DFT results

* ordered SrMgSi<sub>0.25</sub>Ge<sub>0.75</sub> [#6]: revM06 (remark: doubtful: it includes the strain energy of another functional's geometry) energy of mixing from SrMgSi and SrMgGe in the Pnma structure 0.103 meV/atom